Computed values

| Compound | Symmetry | Theory | Remark | Formation energy referenced to the F-43m phases of MgZrPdIn and MgZrAuIn [meV/atom] |
|---|---|---|---|---|
| Mg2Zr2PdAuIn2 | P-4m2 | DFT (PBEsol) | doubtful | -6.748 |